Simulation summary

[GW (G₀W₀@r2SCAN)] Cd2Mg2SeTe3 [R3m]: theoretical bandgap energy = 2.23 eV
[r²SCAN] Ni5Sn [C2/m]: theoretical bandgap energy = 0.00 eV
[HISS] Rh5Pb3 [Cmmm]: theoretical bandgap energy = 0.00 eV
[r²SCAN] Heusler NbCo2Al, under +3% shear between [001] and [110]: theoretical bandgap energy = 0.00 eV
[evGW@r2SCAN] MgCdZn2Te2S2 [P2]: theoretical bandgap energy = 2.33 eV
[PBEsol+U] Ca4ZnO5 [I4]: theoretical bandgap energy = 3.28 eV
[HSE12s] Y2Ni2Te [P-6m2]: theoretical bandgap energy = 0.00 eV
[HSE06] FeGa2Se4 [P-42m] (remark: not the ground state): theoretical bandgap energy = 1.62 eV
[HSEsol] SnGe [P6_3mc], +0.5% uniaxial strain parallel to [0001]: theoretical bandgap energy = 0.00 eV
[r2SCAN+rVV10] LiBiS [P21/m]: theoretical bandgap energy = 0.00 eV
[HSE06] NbGaF6 [P312], -0.8% equibiaxial strain in (0001): theoretical bandgap energy = 4.14 eV
[M08-HX] La4Se3SCl4 [Pm], +2.4% equibiaxial strain in (001): theoretical bandgap energy = 4.36 eV
[HSE06+D3] F (fluorine) [R-3m] (remark: doubtful: two programs disagree under rVV10): theoretical bandgap energy = 6.06 eV
[mBJ] alpha-quartz germania, under +2.25% shear between [1-100] and [11-20]: theoretical bandgap energy = 5.86 eV; vs lab value: unstrained GeO2 (hexagonal, quartz type, P3121): band gap 6.6 eV
[r2SCAN+D3(BJ)] BNbO4 [F-43m], +1% equibiaxial strain in (001): theoretical bandgap energy = 4.88 eV
[HSE06] MoAgNi2 [I-4m2], fixed MoRuNi2 cell: theoretical bandgap energy = 0.00 eV